| compound | system | theory | remark | result |
|---|---|---|---|---|
| gaseous CF3CF2CH2 | - | ωB97M-V//ωB97X-D3(BJ) | not checked against measurements | adiabatic IE with rearrangement upon ionization 8.04 eV |
| gaseous PdF3 | name: palladium trifluoride | CCSD(T)//ωB97X-D3(BJ) | not checked against measurements; a ground state's spin is unsure | ionization energy (adiabatic) 12.33 eV |
| gaseous CBr2I2 | name: dibromodiiodomethane | ωB97M-V//ωB97X-D3(BJ) | not checked against measurements | adiabatic IE with rearrangement upon ionization 9.15 eV; EA_v 1.12 eV; adiabatic electron affinity 1.86 eV; anion VDE 2.77 eV |
| gaseous SnMe2(O2CH) | name: (formato)dimethyltin | ωB97M-V//ωB97X-D3(BJ) | not checked against measurements | ionization energy (adiabatic) 6.13 eV |